With DFT (PBE), we obtain for PtCu2 (space group P-3m1) a density of states within about 0.2 eV of the Fermi energy of 0.357 states/eV per atom and an average Fermi velocity of 8.172 10⁵ m/s.

With DFT (PBE), we obtain for ScGaAl2N4 (space group Cm) ((010) biaxial strain, ε = +0.8%) a static dielectric constant κ of 10.9.

With DFT (PBEsol), we obtain for stannite Cu2CdSnS4 (space group I-42m) a V/N of 20.8 Å³/atom.

With rev-vdW-DF2, we obtain for MoWSe4 (space group P-3m1) a V/N of 20.6 Å³/atom.